[rev-vdW-DF2] BF2_ads on molybdenum (111): net Bader charge on the adsorbate = -0.61 e, work function change on adsorption (one adsorbate per 1.2 nm²) = 0.12 eV, highest harmonic wavenumber of the adsorbate = 988 cm-1
[r2SCAN+rVV10] Si(nPr)(OMe)3 adsorbed on Si(100)-(2×1), with one H on each dimer atom, 0.42 intact molecules per nm²: net Bader charge on the adsorbate = -0.02 e, vacuum level shift on adsorption = -0.17 eV
[r2SCAN+rVV10] SiH2(NMe2)2 adsorbed on amorphous SiO2 with 4.1 OH per nm², 0.69 intact molecules per nm² (remark: one small patch, and a learned potential made the glass; the surface is metastable, as it has a lower form): net Bader charge on the adsorbate = 0.13 e, vacuum level shift on adsorption = -0.22 eV
[rev-vdW-DF2] cyclo-CH2CH2CH2CH2CH2CH adsorption structure on Ru(10-15): net Bader charge on the adsorbate = -0.17 e, work function change on adsorption (one adsorbate per 1.35 nm²) = -0.68 eV, highest harmonic wavenumber of the adsorbate = 2983 cm-1